Computed values

r²SCAN+D3(BJ) run on gold monocyanide (AuCN) [#183] finished: heat of formation = 0.34 eV atom⁻¹
PBEsol run on Ti2VCu [P42/mmc] finished: elastic tensor component C33 = 303.9 GPa, elastic tensor component C44 = 68.00 GPa, Poisson's ratio (Voigt–Reuss–Hill average) = 0.280, longitudinal wave velocity of the polycrystalline aggregate = 6.451 km s⁻¹, S-wave velocity of the polycrystalline material = 3.566 km s⁻¹, elastic-constant Debye temperature TD = 490.5 K